1. α-Ga₂O₃ (space group R3̄c, no. 167), point defect S_O: DFT (r2SCAN) nearest-neighbor S-O distance (charge state +4) 1.60 Å, displacement of S from the lattice site in charge state +4 1.41 Å